DFT-r2SCAN gives monoclinic Mn(IO3)2 (manganese(II) iodate) [P2_1] a polar well depth upper bound of 40.1 meV/atom and a non-polar reference's energy above the crystal of 40.1 meV/atom.
r2SCAN+rVV10 gives CaSn3S4 [Pm] a polar well depth upper bound of 22.9 meV/atom and a non-polar reference's energy above the crystal of 22.9 meV/atom.
r2SCAN+rVV10 predicts that trigonal Ge3Te2Se [P3m1] has a polar well depth upper bound of 19.7 meV/atom and a non-polar reference's energy above the crystal of 19.7 meV/atom.
r2SCAN+rVV10 predicts that orthorhombic Ag2SnTe2S [Cmc2_1] has a polar well depth upper bound of -23.2 meV/atom and a non-polar reference's energy above the crystal of -23.2 meV/atom.